Computed values

monoclinic AsSbSeTe2 (space group C2/m) by PBE+D3(BJ) → mean distance from the As site to its 6 nearest neighbours 2.874 Å
As3SbSeTe5 (space group Cm) by PBE → mean distance from the As site to its 6 nearest neighbours 2.922 Å
monoclinic La5N4As (space group C2/m) by PBEsol → mean distance from the As site to its 6 nearest neighbours 2.997 Å